First-principles data

a search for surface states (r2SCAN) gives wurtzite-derived Zn2PN3 a calculated E_g(surface, semilocal) of 2.93 eV.

r2SCAN gives OII-HfO2 a net magnetic moment μ of 0.00 μB/atom.